Calculated properties

HSE06 predicts that O$_{24}$Sb$_7$Y$_9$ in R3 has a computed energy gap of 4.06 eV.
HSE06 predicts that AgAl$_2$LiTe$_4$ in Pm has a computed energy gap of 1.46 eV.